Simulation summary

1. InAlSc2N4 (space group Cmmm): PBE enthalpy of formation -1.1 eV atom⁻¹
2. NaCl-type stannous telluride, neutral Cu interstitial defect, 32-atom supercell: r2SCAN largest displacement of a host atom 0.197 Å
3. GaAl3Lu4O12 (space group R3): PBE mean atomic volume 11 Å³/atom
4. Cd4YSbS4 (space group P4/mmm): MACE-MPA-0 (machine-learned potential) mean atomic volume 26 Å³/atom